Within r2SCAN, the (0 1 0) face of europium gallium oxide Eu₃GaO [P2₁/m] is found to have a γ_surf of 0.72 J m⁻². Within r2SCAN, the (0 1 1) face of HfIrZn intermetallic [Cmcm] is found to have a γ_surf of 1.90 J m⁻².